Simulation summary

| Formula | System | Method | Remark | ¹⁷O QCC (C_Q) [MHz] |
|---|---|---|---|---|
| InGaZnO<sub>4</sub> in the amorphous phase | O atom (bonded to 1 In and 2 Ga; 2.81 Å from the defect) at an O vacancy (charge +2; the missing O was bonded to 1 In, 2 Ga and 1 Zn; nearest metals In at 2.3 Å, Zn at 2.3 Å, Ga at 2.4 Å, Ga at 2.7 Å and Ga at 2.9 Å) | LAK on r²SCAN geometries | such values missed their lab check; a learned potential made the glass; includes a lasting rearrangement of the glass | 4.69 |